DFT results

formula, space group, case, functional, remark, result, observed
ordered Hf0.5Zr0.5N(11-20) slab, P-6m2, 9.4 Å thick layer, DFT-PBE, doubtful: it includes the strain energy of another functional's geometry, surface energy 2.5 J/m2, -
4H-Ge, P63/mmc, "(10-10) surface, 13.9 Å film, hydrogen-capped", DFT-PBEsol, -, surface energy relative to the bulk and H2 molecules 0.321 J/m², -
Nd2 O2 Sb1, I4/mmm, -, DFT-PBE, -, volume 22 Å³/atom, -
ordered Be5Hf0.5Zr0.5, P6/mmm, -, PET-OMAD-S (machine-learned potential), -, elastic Debye temperature 686.4 K, -
B1 C1 Fe1(10-10) slab, P63mc, 7.1 Å thick layer, DFT-PBEsol, doubtful: it includes the strain energy of another functional's geometry, surface energy 2.5 J/m2, -
pyrite-type palladium diselenide, -, -, DFT (LDA), -, lattice constant a 6.099 Å; density 7.740 g/cm³; mean distance to the nearest neighbour 2.495 Å; shortest distance between two atoms 2.469 Å, "PdSe2 (distorted pyrite-type orthorhombic, Pbca): density 6.77 g/cm³"
Co1 Fe1 Ni2, Pmmm, -, DFT-PBEsol, -, lattice constant a 2.418 Å; lattice constant b 3.456 Å; lattice constant c 4.829 Å; density 9.554 g/cm³; mean distance to the nearest neighbour 2.404 Å; shortest distance between two atoms 2.394 Å, -
Hf2Ti2N4Br3Cl, Pm, -, optB88-vdW, doubtful, hole mass (harmonic mean over directions) 0.524 m_e, -
Cr2AlB2 MAB phase, -, "Cd_Al defect, (100) biaxial strain ε∥ = +1% (ordered-cell indexing), 1 of 5 sublattice sites", DFT-PBE, -, density of states within about 0.4 eV of the Fermi level 0.594 states/eV per atom, -
Nb1 W2(100) slab, I4/mmm, 6.4 Å thick layer, DFT-PBEsol, -, density of states within about 0.2 eV of the Fermi level 0.922 states/eV per atom, -
Cd1 N2 Zr1, R-3m, -, DFT-PBEsol, -, lattice constant a 3.308 Å; lattice constant c 16.06 Å, -
PtNiAl3, Cm, "Zn substituting for Al (next to 6 Al, 2 Ni and 3 Pt), under -0.5% of biaxial strain in the (11-20) plane, 1 in 18", PET-OMat-S (machine-learned potential), -, substitution energy 0.8 eV, -